Calculated properties

monoclinic HfSSe (space group C2/m), 2D sheet, 5 layers thick by HSE06+D3(BJ) => theoretical min. direct gap 1.486 eV, mh* (harmonic average over directions) 0.213 m₀
hexagonal AlYCO (space group P6₃mc) by N12-SX => theoretical min. direct gap 3.156 eV
LaSr₂Te₃, thin film exposing the (112̄0) face, thickness ≈ 9 Å, indexed as {110} in the underlying cubic cell, Pb substituted for the outermost Sr by r2SCAN => CBM depth below vacuum 3.56 eV
monoclinic Y₆SiTe₃S₂ (space group C2/m), (010) slab, film thickness 12.2 Å by r²SCAN+SOC => mean density of states in a window of roughly ±0.2 eV centred on EF 0.501 states/eV per atom
monoclinic PdTeSe (space group P2₁/m), (010) slab, film thickness 9.8 Å by HSE12s => theoretical electronic band gap 0.00 eV
SrPd2Bi2 (space group P-1), Sb substituting for Bi (5-fold site), 1 in 12 by vdW-DF3-opt2 (remark: doubtful: it includes the strain energy of another functional's geometry) => energy of substitution -0.51 eV
Cs2NaCrF6 (space group Fm-3m), (110) surface, 6.1 Å film by r2SCAN => surface energy 0.42 J/m^2
FrCrSe2 (space group R3m) by PBEsol (remark: without LO-TO splitting) => maximum zone-center phonon frequency (no LO-TO splitting) 248 cm^-1